Computed values

At the RPBE//rev-vdW-DF2 level, the reaction Ir(C2H4)2(acac)* → Ir(C2H4)(acac)* + C2H4* on Ir(111) precovered with 2.5 acac per nm² (1.61 nm² cell, acac: acetylacetonate) (remark: the barrier may be far too high, as the path may not begin at the reactant's lowest pose; the reactant is unbound in this method, so this means little) shows an energy barrier for the surface reaction from the adsorbed initial state of 4.51 eV.
According to rev-vdW-DF2, Co(CO)$_4$* → Co(CO)$_3$* + CO* on Cl-precovered, Si-terminated CoSi$_2$(111) (8.1 Cl/nm²) (1.12 nm² cell) (remark: this method missed its lab check on clean surfaces' barriers; the surface itself rearranges) has an energy barrier for the surface reaction from the adsorbed initial state of 1.20 eV and a transition-state energy referenced to the vapour-phase reactant of 0.86 eV.
According to RPBE//rev-vdW-DF2, the reaction AlH3(N(CH3)3)* → AlH2(N(CH3)3)* + H* on Al-terminated θ-CuAl2(001) precovered with 1.1 iPr-amd per nm² (1.83 nm² cell, iPr-amd: N,N'-diisopropylacetamidinate) (remark: the saddle is mainly another motion than the bond's breaking) has an energy barrier for the surface reaction from the adsorbed initial state of 0.63 eV and a transition-state energy referenced to the vapour-phase reactant of 0.21 eV.
According to rev-vdW-DF2, the reaction Ni(CH2CHCH2)2* → Ni(CH2CHCH2)* + CH2CHCH2* on Al/Ni-terminated NiAl(110) precovered with 2.1 CH3CH(CH2)CH3 per nm² (0.94 nm² cell) (remark: this method missed its lab check on clean surfaces' barriers) has an energy barrier for the surface reaction from the adsorbed initial state of 0.28 eV, a transition-state energy referenced to the vapour-phase reactant of -0.64 eV and a ΔΔE_TS (covered − clean, each vs. gas phase) of 0.20 eV.
According to rev-vdW-DF2, bond scission in SiH$_3$CH$_3$* yielding SiH$_2$CH$_3$* + H* on Si-terminated NiSi$_2$(111) after adsorption of an additional 15.6 Si atoms nm⁻² (1.15 nm² cell) (remark: this method missed its lab check on clean surfaces' barriers) has an energy barrier for the surface reaction from the adsorbed initial state of 0.81 eV, a transition-state energy referenced to the vapour-phase reactant of 0.57 eV and a ΔΔE_TS (covered − clean, each vs. gas phase) of 0.12 eV.
At the r2SCAN+rVV10//rev-vdW-DF2 level, the reaction PtCl2(CO)2* → PtCl(CO)2* + Cl* on Si-terminated PtSi(011) (axes b < a < c) precovered with 5.7 Cl per nm² (1.58 nm² cell) (remark: the same calculation in rev-vdW-DF2 missed its lab check on clean surfaces' barriers; the saddle has no imaginary mode on a rigid slab; the surface itself rearranges; the saddle is mainly another motion than the bond's breaking) shows an energy barrier for the surface reaction from the adsorbed initial state of 1.62 eV and a transition-state energy referenced to the vapour-phase reactant of 1.11 eV.
According to optB88-vdW//rev-vdW-DF2, SiH$_2$Cl$_2$* → SiHCl$_2$* + H* on CoSi(100) (Co/Si-terminated) with 2.6 nm⁻² of preadsorbed acetylacetonate (1.56 nm² cell, acac: acetylacetonate) (remark: the same calculation in rev-vdW-DF2 missed its lab check on clean surfaces' barriers; it may split as it lands) has an energy barrier for the surface reaction from the adsorbed initial state of 0.37 eV.
At the r2SCAN+rVV10//rev-vdW-DF2 level, the reaction Rh(hfac)(CO)2* → Rh(CF3C(O)CC(CF3)O)(CO)2* + H* on Rh(111) precovered with 0.6 hfac per nm² (1.57 nm² cell, hfac: hexafluoroacetylacetonate) (remark: the same calculation in rev-vdW-DF2 missed its lab check on clean surfaces' barriers; the slab's lower magnetic state isn't used) shows an energy barrier for the surface reaction from the adsorbed initial state of 1.42 eV, a transition-state energy referenced to the vapour-phase reactant of -2.71 eV and a ΔΔE_TS (covered − clean, each vs. gas phase) of 0.06 eV.
According to r2SCAN+rVV10//rev-vdW-DF2, the reaction SiH3Cl* → SiH3* + Cl* on Si-terminated IrSi(011) (axes b < a < c) precovered with 4.4 PF3 per nm² (1.57 nm² cell) (remark: the same calculation in rev-vdW-DF2 missed its lab check on clean surfaces' barriers; only an estimate, as no saddle converged) has an energy barrier for the surface reaction from the adsorbed initial state of 0.16 eV and a transition-state energy referenced to the vapour-phase reactant of -0.17 eV.
At the rev-vdW-DF2 level, Mo(C$_6$H$_6$)$_2$* → Mo(C$_6$H$_6$)* + C$_6$H$_6$* on NH-precovered Mo(110) (9.1 NH/nm²) (1.75 nm² cell) (remark: this method missed its lab check on clean surfaces' barriers; the layer rearranges into a higher form than its reference, and a lower one may exist; the layer has a lower arrangement that the search missed; the barrier may be too high, as the path starts above the reactants' lowest state; the saddle has no imaginary mode on a rigid slab; DFT didn't follow the whole path) shows an energy barrier for the surface reaction from the adsorbed initial state of 0.99 eV.
At the rev-vdW-DF2 level, the reaction CH3C(CH3)OH* → CH3C(CH2)OH* + H* on W(110) (remark: this method missed its lab check) shows an energy barrier for the surface reaction from the adsorbed initial state of 0.44 eV.
At the r2SCAN+rVV10//rev-vdW-DF2 level, Ta(CH$_3$)$_2$(NH$_2$)Cl$_2$* → Ta(CH$_3$)$_2$Cl$_2$* + NH$_2$* on the N-terminated ε-TaN(10$\bar{1}$1) surface (remark: the same calculation in rev-vdW-DF2 missed its lab check; a bond is so stretched that an adsorbate may be little more than its pieces) shows an energy barrier for the surface reaction from the adsorbed initial state of 0.36 eV.
According to r2SCAN+rVV10//rev-vdW-DF2, the reaction Mo(CO)* → Mo* + CO* on Mo/Si-terminated tetragonal MoSi2(110) (remark: the same calculation in rev-vdW-DF2 missed its lab check) has an energy barrier for the surface reaction from the adsorbed initial state of 0.05 eV.
At the r2SCAN+rVV10//rev-vdW-DF2 level, the reaction Al(C2H5)2(acac)* → Al(C2H5)(acac)* + C2H5* on Al-terminated Ni2Al3(10-11) (acac: acetylacetonate) (remark: the same calculation in rev-vdW-DF2 missed its lab check) shows an energy barrier for the surface reaction from the adsorbed initial state of 0.22 eV and a transition-state energy referenced to the vapour-phase reactant of -2.75 eV.
At the r2SCAN+rVV10//rev-vdW-DF2 level, the reaction CH3CH* → CH2CH* + H* on Si/Ti-terminated Ti5Si3(0001) (remark: the same calculation in rev-vdW-DF2 missed its lab check; run without spin, with rev-vdW-DF2's change with spin added; the program warned about an electronic state) shows an energy barrier for the surface reaction from the adsorbed initial state of 0.89 eV.
According to RPBE//rev-vdW-DF2, the reaction CH2CH* → CH2C* + H* on Si-terminated HfSi(210) (axes b < c < a) has an energy barrier for the surface reaction from the adsorbed initial state of 0.89 eV.
At the rev-vdW-DF2 level, SiH$_2$Br* → SiH$_2$* + Br* on the Si-terminated Mo$_5$Si$_3$(110) surface (remark: this method missed its lab check) shows an energy barrier for the surface reaction from the adsorbed initial state of 0.73 eV.
According to r2SCAN+rVV10//rev-vdW-DF2, the reaction SiH2I2* → SiH2I* + I* on Ni-terminated δ-Ni2Si(100) (axes b < a < c) precovered with 2.9 CH2CHCH2 per nm² (1.05 nm² cell) (remark: the same calculation in rev-vdW-DF2 missed its lab check on clean surfaces' barriers; the layer rearranges into a higher form than its reference, and a lower one may exist; it may split as it lands; the barrier may be too high, as the path starts above the reactants' lowest state; the saddle has no imaginary mode on a rigid slab; the barrier may be too low, as DFT didn't follow the whole path) has an energy barrier for the surface reaction from the adsorbed initial state of 0.84 eV.
According to RPBE//rev-vdW-DF2, CH$_2$OH* dissociation into CH$_2$* and OH* on the Al/Ru-terminated RuAl(110) surface has an energy barrier for the surface reaction from the adsorbed initial state of 0.21 eV.
According to RPBE//rev-vdW-DF2, the surface reaction Hf(NH2)F4(ads) → Hf(HF)(NH)F3(ads) on HfN(100) with Hf/N termination has an energy barrier for the surface reaction from the adsorbed initial state of 2.49 eV.
According to optB88-vdW//rev-vdW-DF2, the reaction CCC* → C2* + C* on Al-terminated D023-ZrAl3(110) (remark: the same calculation in rev-vdW-DF2 missed its lab check; the surface itself rearranges) has an energy barrier for the surface reaction from the adsorbed initial state of 2.13 eV.
At the r2SCAN+rVV10//rev-vdW-DF2 level, CH$_3$(ad) → CH$_2$(ad) + H(ad) on NiSi(111) (Ni/Si-terminated) with CH$_3$ precoverage 5.2 nm⁻² (1.16 nm² cell) (remark: the same calculation in rev-vdW-DF2 missed its lab check on clean surfaces' barriers) shows an energy barrier for the surface reaction from the adsorbed initial state of 0.81 eV and a ΔΔE_TS (covered − clean, each vs. gas phase) of 0.53 eV.
At the optB88-vdW//rev-vdW-DF2 level, the loss of one H atom from adsorbed CH$_3$OH to the Ru(0001) surface, leaving CH$_3$O* and H*, at a chlorine precoverage of 5.9 atoms per nm² (1.02 nm² cell) (remark: the same calculation in rev-vdW-DF2 missed its lab check on clean surfaces' barriers) shows an energy barrier for the surface reaction from the adsorbed initial state of 1.03 eV, an activation barrier for the back reaction starting from separately adsorbed products of 0.94 eV and a ΔΔE_TS (covered − clean, each vs. gas phase) of 0.03 eV.
At the optB88-vdW//rev-vdW-DF2 level, the cleavage of SiCHCH$_2$* into CH$_2$CH* and Si* on Al/Cu-terminated η2-CuAl(001) (setting with b shortest and a longest) (remark: the same calculation in rev-vdW-DF2 missed its lab check) shows an energy barrier for the surface reaction from the adsorbed initial state of 0.51 eV.
According to RPBE//rev-vdW-DF2, the reaction Zr(CH3)2* → Zr(CH2)(CH3)* + H* on Si-terminated ZrSi2(021) (axes c < a < b) has an energy barrier for the surface reaction from the adsorbed initial state of 0.86 eV.
At the RPBE//rev-vdW-DF2 level, MoF$_5$* dissociation into MoF$_4$* and F* on Si-terminated Mo$_3$Si(110) with 5.2 preadsorbed I atoms per nm² (1.35 nm² cell) shows an energy barrier for the surface reaction from the adsorbed initial state of 0.42 eV, a transition-state energy referenced to the vapour-phase reactant of 0.27 eV and a ΔΔE_TS (covered − clean, each vs. gas phase) of 1.63 eV.
At the RPBE//rev-vdW-DF2 level, bond scission in Mo(NH$_3$)(PF$_3$)$_4$* to give Mo(PF$_3$)$_4$* and NH$_3$* on a β-Mo$_2$N(001) slab terminated by Mo and N atoms (remark: further bonds break past the saddle) shows an energy barrier for the surface reaction from the adsorbed initial state of 0.65 eV.
At the rev-vdW-DF2 level, the reaction NbBr$_5$* → NbBr$_4$* + Br* on Si-terminated NbSi$_2$(10$\bar{1}$2) precovered with 6.5 CH$_3$ per nm² (1.53 nm² cell) (remark: this method missed its lab check on clean surfaces' barriers; the surface itself rearranges; includes a transfer of charge that depends on the cell, and is probably overstated; it may split as it lands; the barrier may be far too high, as the path may not begin at the reactant's lowest pose; the layer rearranges into a higher form than its reference, and a lower one may exist; may include a further rebuilding of the surface; only an estimate, as no saddle converged) shows an energy barrier for the surface reaction from the adsorbed initial state of 0.86 eV.
According to optB88-vdW//rev-vdW-DF2, the reaction Ti(CH3)Cl3* → TiCl3* + CH3* on Al-terminated γ-TiAl(110) precovered with 17.5 Al per nm² (1.37 nm² cell) (remark: the same calculation in rev-vdW-DF2 missed its lab check on clean surfaces' barriers; the path may rise further; only an estimate, as no saddle converged) has an energy barrier for the surface reaction from the adsorbed initial state of 0.09 eV and a transition-state energy referenced to the vapour-phase reactant of -0.48 eV.
At the r2SCAN+rVV10//rev-vdW-DF2 level, AlCl3(ads) → AlCl2(ads) + Cl(ads) on the Ni(111) surface (remark: the same calculation in rev-vdW-DF2 missed its lab check; it probably has a faster way to split; DFT didn't follow the whole path) shows an energy barrier for the surface reaction from the adsorbed initial state of 0.00 eV and a transition-state energy referenced to the vapour-phase reactant of -2.25 eV.
At the rev-vdW-DF2 level, the reaction SiH3N(CH3)2* → N(CH3)2* + SiH3* on Ru/Si-terminated CsCl-type RuSi(110) precovered with 2.1 tmm per nm² (0.97 nm² cell, tmm: trimethylenemethane) (remark: this method missed its lab check on clean surfaces' barriers; an adsorbed state may be short-lived; it may split as it lands; the layer rearranges into a higher form than its reference, and a lower one may exist; only an estimate, as no saddle converged) shows an energy barrier for the surface reaction from the adsorbed initial state of 1.65 eV.